DFT results

compound & system & theory & remark & energy relative to the bulk rutile (P42/mnm) phase and free NH3 and H2O at 0 K [meV per cation] \\
\hline
unsupported ultrathin film of rutile-phase TiO$_2$ (P42/mnm) consisting of 6 cation planes parallel to (100) & 2×2 cell with per-face substitution 1 × (3 O ⟶ 2 N), 54 Å² cell area & LDA on r²SCAN+rVV10 geometries & not checked against measurements; these methods wrongly put other TiO2 phases below rutile & 709.7 \\